{"formula": "CdSbS2Br", "sg": "C2/m", "xc": "r²SCAN", "computed ∂E_g/∂(ln V) [eV]": -1.38, "computed rate of change of the minimum vertical gap with the natural logarithm of volume [eV]": -1.55}
{"formula": "FrRu2O8", "sg": "R-3m", "case": "99Ru Mössbauer spectrum", "xc": "r²SCAN", "isomer shift at Ru nuclei with respect to a metallic Ru absorber [mm/s]": 0.92, "eQV_zz(Ru) [mm/s]": -0.17, "main component V_zz of the EFG tensor at Ru [×10²¹ V/m²]": -2.22, "EFG asymmetry parameter η at the Ru site": 0.00}